Task: estimate the r2SCAN meta-GGA result for tetragonal Mg₇Sc₂Sn in P4/mmm, No. 123.
Answer: E_form -0.14 eV atom⁻¹

Task: estimate the r2SCAN meta-GGA result for orthorhombic HfIr in Cmcm, No. 63.
Answer: cell volume per atom 17.8 Å^3/atom